DFT results

| Compound | Symmetry | System | Functional | Remark | Result |
|---|---|---|---|---|---|
| 3C-CSi | F4̄3m | Ir_Si, 3C polytype, charge 0, spin 1/2, about Cs symmetry, nucleus: C with 4 Si at 1.88 to 1.89 Å, 4.77 Å from the atom with the most spin, mean of 2 alike, the 2nd highest in isotropic coupling's size of 4 such | HSE06 | probably depends on the cell's size | ¹³C Fermi contact term a 14.1 MHz; b(¹³C) (where A∥ = a + 2b) 0.89 MHz; Voronoi spin population of the atom 0.010 electrons; s-projected spin magnetization within the atom's PAW sphere 0.002 electrons; p-projected spin magnetization within the atom's PAW sphere 0.004 electrons |
| diamond (C) | - | Tc_C, charge 0, spin 1/2, about D2d symmetry, nucleus: C with 4 C at 1.54 to 1.56 Å, 2.96 Å from the atom with the most spin, mean of 8 alike | HSE06 | - | ¹³C Fermi contact term a -1.10 MHz; b(¹³C) (where A∥ = a + 2b) 0.67 MHz; Voronoi spin population of the atom 0.000 electrons; p-projected spin magnetization within the atom's PAW sphere -0.001 electrons |